Calculated properties

r2SCAN+rVV10//rev-vdW-DF2 run on SiH₄ adsorbed on Ru(0001) with an Cl precoverage of 6.9 nm⁻², 1.02 nm² cell (remark: the same calculation in rev-vdW-DF2 missed its lab check on clean surfaces; it may split as it lands) finished: energy of adsorption (negative = exothermic) = -1.35 eV
r2SCAN+rVV10 run on SiH₂I₂ on the hydroxylated (-111) facet of monoclinic-phase ZrO₂ bearing 4.5 bridging OH nm⁻², coverage 0.75 per nm², intact (remark: not checked against measurements; at best metastable, as a reacted form is lower in r2SCAN+rVV10; a bond of the surface opens) finished: adsorption energy, defined as E(adsorbate/surface) − E(surface) − E(free adsorbate) = -2.02 eV
ωB97M-V//r2SCAN+rVV10 run on AlMe3 adsorbed on amorphous SiO2 with 4.1 F per nm², coverage 0.69 per nm², intact (remark: not checked against measurements; one small patch, and a learned potential made the glass; counts from the monomer, though the vapour can be largely dimers; the surface is metastable, as it has a lower form; at best metastable, as a reacted form is lower in r2SCAN+rVV10) finished: adsorption energy, defined as E(adsorbate/surface) − E(surface) − E(free adsorbate) = -0.61 eV
r2SCAN+rVV10 run on tBuNH2 adsorbed on Si(100)-(2×1), with one Cl on each dimer atom, coverage 0.85 per nm², intact (remark: not checked against measurements; at best metastable, as a reacted form is lower in r2SCAN+rVV10) finished: adsorption energy, defined as E(adsorbate/surface) − E(surface) − E(free adsorbate) = -0.30 eV
r2SCAN+rVV10 run on Hf(MeCp)2Me(OMe) adsorbed on hydroxylated monoclinic HfO2(-111), with 2.3 terminal OH and 2.3 bridging OH per nm², coverage 0.76 per nm², intact (remark: not checked against measurements) finished: adsorption energy, defined as E(adsorbate/surface) − E(surface) − E(free adsorbate) = -1.53 eV
RPBE-D3//r2SCAN+rVV10 run on InEt3 adsorbed on hydroxylated α-Al2O3(0001), with 15.3 bridging OH per nm², coverage 0.73 per nm², intact (remark: not checked against measurements) finished: adsorption energy, defined as E(adsorbate/surface) − E(surface) − E(free adsorbate) = -1.27 eV
RPBE//rev-vdW-DF2 run on BH₃ adsorbed on Mo(110) with an Cl precoverage of 5.3 nm⁻², 1.12 nm² cell (remark: the same calculation in rev-vdW-DF2 missed its lab check on clean surfaces) finished: energy of adsorption (negative = exothermic) = -1.72 eV, E_ads − E_ads(clean surface), positive if weaker = 0.71 eV
HSE06-D3//r2SCAN+rVV10 run on MoCl5 adsorbed on amorphous Si3N4 with 4.3 NH2 and 4.3 NH per nm², coverage 0.86 per nm², intact (remark: not checked against measurements; one small patch, and a learned potential made the glass; the surface is metastable, as it has a lower form) finished: adsorption energy, defined as E(adsorbate/surface) − E(surface) − E(free adsorbate) = -1.81 eV
RPBE-D3//r2SCAN+rVV10 run on HfBr4 adsorbed on hydroxylated anatase TiO2(001), with 4.7 terminal OH per nm², coverage 0.78 per nm², intact (remark: not checked against measurements; distant slab atoms move, so it may depend on the cell's size; the real surface's reconstruction is left out) finished: adsorption energy, defined as E(adsorbate/surface) − E(surface) − E(free adsorbate) = -0.31 eV
rev-vdW-DF2//r2SCAN+rVV10 run on SiMe3Cl adsorbed on bare wurtzite ZnO(10-10), coverage 0.75 per nm², intact (remark: not checked against measurements; at best metastable, as a reacted form is lower in r2SCAN+rVV10) finished: adsorption energy, defined as E(adsorbate/surface) − E(surface) − E(free adsorbate) = -0.76 eV